PdO in F-43m | TPSS (remark: doubtful: it includes the strain energy of another functional's geometry) | energy relative to the P42/mmc structure: 688.9 meV/atom